Task: estimate the HSE06 result for the point defect Rh_{i} in hexagonal GaN (charge +1, spin 1, about C3v symmetry, nucleus: Ga with 4 N at 1.84 to 2.13 Å and 1 Rh at 2.30 Å, 2.3 Å from the atom with the most spin, mean of 3 alike) (remark: the isotropic part lacks core polarization).
Answer: isotropic hyperfine parameter a(⁶⁹Ga) -38.2 MHz and dipolar hyperfine coupling T(⁶⁹Ga) (A∥ = A_iso + 2T) 1.42 MHz